Computed values

Compound & Space group & Case & Method & Remark & Result \\
\hline
Ga6NP3Sb2 & P3m1 & on the lattice of In6NP3Sb2 & DFT (r2SCAN) & - & mean nearest-neighbour (NN) spacing 2.462 Å; avg. 1NN shell distance (Ga site) 2.601 Å \\
In$_8$Se$_5$S$_3$ & P3m1 & - & PBE+D3(BJ) & - & mean nearest-neighbour (NN) spacing 2.613 Å; a-axis lattice constant 3.980 Å; lattice constant c 32.81 Å; avg. NN distance at the In site (4 neighbors) 2.659 Å \\
AuGaSSe & Cm & under biaxial strain of +1% in the (001) plane, other dimensions fixed & r2SCAN+D3(BJ) & - & mean nearest-neighbour (NN) spacing 2.394 Å; d$_{min}$(Ga–first shell) 2.339 Å; distance from gallium to the furthest atom in its first coordination sphere 2.549 Å \\
NbS$_2$ & - & 2D slab & DFT (PBE) & - & mean nearest-neighbour (NN) spacing 2.483 Å; thickness between the outermost atoms 3.077 Å; a-axis lattice constant 3.375 Å; avg. NN distance at the Nb site (6 neighbors) 2.483 Å \\
GeSb2Te4 & R-3m & -2.25% uniaxial strain along [1-100], other dimensions held & DFT (PBEsol) & - & mean nearest-neighbour (NN) spacing 2.942 Å; d$_{min}$(Te–first shell) 2.890 Å; distance from tellurium to the furthest atom in its first coordination sphere 3.236 Å \\
Ga$_2$AlN$_3$ & P3m1 & under biaxial strain of +2% in the (11-20) plane, other dimensions fixed & DFT (PBEsol) & - & mean nearest-neighbour (NN) spacing 1.943 Å; d$_{min}$(Ga–first shell) 1.955 Å; distance from gallium to the furthest atom in its first coordination sphere 1.993 Å \\
InTe-I & - & [001]–[100] shear strain: +4.5% & DFT (r2SCAN) & - & mean nearest-neighbour (NN) spacing 3.011 Å; d$_{min}$(In–first shell) 2.828 Å; distance from indium to the furthest atom in its first coordination sphere 3.726 Å \\
AgCu$_2$Al$_3$O$_6$ & C2/m & under biaxial strain of -1.5% in the (001) plane, other dimensions fixed & DFT (PBEsol) & - & mean nearest-neighbour (NN) spacing 1.870 Å; d$_{min}$(Al–first shell) 1.855 Å; distance from aluminum to the furthest atom in its first coordination sphere 1.938 Å \\
InAl4Sb5 & R3m & on the lattice of InGa4Sb5 & DFT (PBEsol) & - & mean nearest-neighbour (NN) spacing 2.665 Å; avg. NN distance at the Al site (4 neighbors) 2.667 Å \\
IrCo2Ni & Pmmm & +1.2% shear strain between [010] and [001] & DFT (PBE) & not the ground state & mean nearest-neighbour (NN) spacing 2.499 Å; d$_{min}$(Ni–first shell) 2.523 Å; distance from nickel to the furthest atom in its first coordination sphere 2.584 Å \\
AgZn & P4/mmm & [110]–[001] shear strain: +1.5% & DFT (PBEsol) & - & mean nearest-neighbour (NN) spacing 2.679 Å; d$_{min}$(Ag–first shell) 2.679 Å; distance from silver to the furthest atom in its first coordination sphere 2.718 Å \\
TaNiAl$_2$ & I4/mmm & same cell size and shape as TaNiGa$_2$ & DFT (PBEsol) & - & mean nearest-neighbour (NN) spacing 2.692 Å; avg. NN distance at the Al site (12 neighbors) 2.738 Å \\
Pb4Sn3Te7 & C2/m & +3% uniaxial strain along [100], other dimensions held & DFT (PBE) & - & mean nearest-neighbour (NN) spacing 3.245 Å; d$_{min}$(Te–first shell) 3.218 Å; distance from tellurium to the furthest atom in its first coordination sphere 3.391 Å \\
SnBi$_2$Sb$_2$Te$_7$ & P3m1 & under biaxial strain of +2.4% in the (0001) plane, other dimensions fixed & rev-vdW-DF2 & - & mean nearest-neighbour (NN) spacing 3.131 Å; d$_{min}$(Bi–first shell) 3.110 Å; distance from bismuth to the furthest atom in its first coordination sphere 3.307 Å \\
InGaP$_2$ & P3m1 & [1-100]–[11-20] shear strain: +1.8% & DFT (PBEsol) & - & mean nearest-neighbour (NN) spacing 2.402 Å; d$_{min}$(In–first shell) 2.490 Å; distance from indium to the furthest atom in its first coordination sphere 2.544 Å \\
CuAuO$_2$ & R-3m & same cell size and shape as CuInO$_2$ & DFT (PBE) & - & mean nearest-neighbour (NN) spacing 1.934 Å; avg. NN distance at the Au site (6 neighbors) 2.221 Å \\
Ir$_3$Rh & C2/m & [100]–[010] shear strain: +1.12% & DFT (PBEsol) & - & mean nearest-neighbour (NN) spacing 2.682 Å; d$_{min}$(Rh–first shell) 2.691 Å; distance from rhodium to the furthest atom in its first coordination sphere 2.725 Å \\
Pb$_3$Zn$_2$S$_3$Se$_2$ & R3m & same cell size and shape as Cd$_3$Zn$_2$S$_3$Se$_2$ & DFT (PBEsol) & - & mean nearest-neighbour (NN) spacing 2.465 Å; avg. NN distance at the Pb site (4 neighbors) 2.691 Å \\
WMoO$_6$ & Cmcm & Cmcm-ordered, unlike-pair fraction 100% & DFT (PBE) & doubtful: the cells may differ in a second way, such as a distortion that only some of them made, so their differences needn't come from the stated change & mean nearest-neighbour (NN) spacing 1.819 Å \\
Cs$_4$HfSnCl$_{12}$ & R-3m & under biaxial strain of +3% in the (10-10) plane, other dimensions fixed & DFT (PBEsol) & - & mean nearest-neighbour (NN) spacing 2.722 Å; d$_{min}$(Sn–first shell) 2.450 Å; distance from tin to the furthest atom in its first coordination sphere 2.455 Å \\
Hf$_4$Ni$_7$Ge$_6$ & Im-3m & +1.6% strain along the [001] axis, no transverse cell relaxation & DFT (r2SCAN) & - & mean nearest-neighbour (NN) spacing 2.522 Å; d$_{min}$(Ge–first shell) 2.439 Å; distance from germanium to the furthest atom in its first coordination sphere 2.514 Å \\
Ti$_2$Co$_2$NiSi$_4$ & P3m1 & under biaxial strain of +1.5% in the (11-20) plane, other dimensions fixed & DFT (PBEsol) & - & mean nearest-neighbour (NN) spacing 2.353 Å; d$_{min}$(Ni–first shell) 2.345 Å; distance from nickel to the furthest atom in its first coordination sphere 2.536 Å \\
Hf$_2$ZrNbO$_8$ & Pmm2 & under biaxial strain of +1.6% in the (001) plane, other dimensions fixed & DFT (PBEsol) & - & mean nearest-neighbour (NN) spacing 2.068 Å; d$_{min}$(Nb–first shell) 2.044 Å; distance from niobium to the furthest atom in its first coordination sphere 2.045 Å \\
ScB$_2$N$_3$ & Fmm2 & same cell size and shape as AlB$_2$N$_3$ & rev-vdW-DF2 & - & mean nearest-neighbour (NN) spacing 1.477 Å; avg. NN distance at the Sc site (3 neighbors) 1.867 Å \\